Computed values

amorphous SiO2 network, reaction Si-O + H2 → Si-H + H-O of one molecule with one Si-O bond, at one 1.65 Å bond picked for a low transition state, with the attacked Si bonded to 4 O, and the leaving O to 2 Si at an angle of 157° to the bond, before the molecule comes by r2SCAN+rVV10 (remark: a learned potential made the glass) => q_Bader(attacked Si) 3.27 e, Bader charge on the leaving O atom -1.64 e
amorphous form of InGaZnO4, In atom (neighbours O at 2.10, 2.11, 2.12, 2.15 and 2.21 Å; nearest metal Ga at 3.00 Å; 2.42 Å from the defect) at an O vacancy (charge +1; the missing O was bonded to 2 In and 2 Zn; nearest metals In at 2.1 Å, Zn at 2.4 Å, In at 2.4 Å, Zn at 2.8 Å and Zn at 3.8 Å) by HSE06 on r2SCAN geometries (remark: not checked against measurements; a learned potential made the glass; it may ionize in a larger cell; this method's Ga and In couplings were 30 to 70% too small in two measured radicals; the isotropic part lacks core polarization; this form is never the stable one in HSE06) => ¹¹⁵In isotropic hyperfine coupling constant 197 MHz, A_min(¹¹⁵In) (hyperfine principal value of smallest magnitude) 192 MHz, ¹¹⁵In A-tensor principal value (middle by absolute value) 193 MHz, ¹¹⁵In A-tensor principal value (largest by absolute value) 206 MHz